{"formula": "ZnO with Li impurities at 10^18.3 cm⁻³, grown at 700 °C under conditions corresponding to 0 on a scale from anion-poor (0) to anion-rich (1)", "xc": "VASP (PBEsol)", "EF(300 K) [eV]": 0.645, "acceptor ionization energy [eV]": 0.234, "log10 of the number of compensating elementary charges per cm³": 18.3, "log₁₀ solid solubility (cm⁻³)": 20.19, "μ − μ_sat [eV]": -0.744}
{"formula": "GaN doped to 10^16 cm⁻³ with magnesium, grown at 1300 °C in 10^0 bar of hydrogen with the anion chemical potential a fraction 1 of the way from the anion-poor to the anion-rich limit, and subsequently annealed at 1100 °C", "xc": "Our DFT code (r2SCAN)", "remark": "hydrogen from H2 or its compound with the anion, whichever gives it the lower chemical potential", "EF(300 K) [eV]": 0.250, "acceptor ionization energy [eV]": 0.218}